Computed values

[PET-OMAD-S (machine-learned potential)] Se8SnTi2Zr, sheet: energy of mixing from ZrTiSe4 and SnTiSe4 as such sheets = 16.26 meV/atom